Formula	Space group	System	Functional	Remark	Calculated band gap [eV]
AgGdMg(10-10)	P-62m, no. 189	thickness t = 6.6 Å	HSE	not the ground state	0.00
Li6S2Se(101)	I4/mmm, no. 139	thickness t = 15.8 Å	HSE	-	4.30